{"compound": "Ca2MoN3", "space_group": "C2/c, monoclinic", "method": "DFT (r2SCAN)", "elongation of the equilibrium shape": 1.02, "flatness of the equilibrium shape": 1.41, "share of the equilibrium shape on its main form of face [%]": 21, "mean surface energy of the equilibrium shape [J/m²]": 0.874, "formation energy of a 5 nm particle [eV per atom]": -0.959, "sphericity of the equilibrium shape": 0.90}
{"compound": "Ti2Mn", "space_group": "I4/mmm", "method": "DFT (r2SCAN)", "elongation of the equilibrium shape": 1, "flatness of the equilibrium shape": 1.134, "share of the equilibrium shape on its main form of face [%]": 42, "mean surface energy of the equilibrium shape [J/m²]": 1.86, "formation energy of a 5 nm particle [eV per atom]": 0.160, "sphericity of the equilibrium shape": 0.94}
{"compound": "BaLa2O2", "space_group": "I4/mmm, tetragonal", "method": "DFT (r2SCAN)", "elongation of the equilibrium shape": 1, "flatness of the equilibrium shape": 1.343, "mean surface energy of the equilibrium shape [J/m²]": 0.46, "formation energy of a 5 nm particle [eV per atom]": -2.298, "sphericity of the equilibrium shape": 0.90}
{"compound": "Y5Ga3", "space_group": "P6_3/mcm, hexagonal", "method": "r2SCAN+rVV10", "elongation of the equilibrium shape": 1, "flatness of the equilibrium shape": 1.13, "share of the equilibrium shape on its main form of face [%]": 25, "mean surface energy of the equilibrium shape [J/m²]": 1.271, "formation energy of a 5 nm particle [eV per atom]": -0.331, "sphericity of the equilibrium shape": 0.98}